Calculated properties

[OFR2] Be2CdZn2Se5 (R3m), V_{Se} (q = 0) (next to 1 Be and 3 Zn), 40-atom cell, from the pure elements (remark: doubtful: it includes the strain energy of another functional's geometry): defect formation energy = 3.96 eV